First-principles data

Within HSE06 ΔSCF on r2SCAN+rVV10 geometries, a surface Hf atom (bonded to 6 O, and to F of the adsorbate; 1.9 Å below the adsorbate-free surface's top heavy atom) beside intact adsorbed hexafluorobutadiene on hydroxylated monoclinic HfO2(-111) surface (2.3 terminal OH/nm², 2.3 bridging OH/nm²) (coverage 0.76 per nm²) (remark: its lab check passed, but had no case like this; its calibration, in a metal, may not carry over; a bond of the surface opens; less sure for a transition metal in a compound) is found to have a Hf 4f7/2 BE (vs. E_vac of the adsorbate-free surface, one-point calibration to experiment) of 21.52 eV.